Simulation summary

gaseous AlCl3(OH2), name: aquatrichloroaluminium; binary-encounter-Bethe (BEB) theory on G0W0 levels//ωB97X-D3(BJ) (remark: not checked against measurements); incident electron energy at maximum ionization cross section 69 eV